compound  symmetry  theory  formation energy [eV per atom]
Rb4Ce3PrS8  R-3m  r2SCAN+rVV10  -2.13
BaKO₈Ru₂  No. 12  r2SCAN  -1.46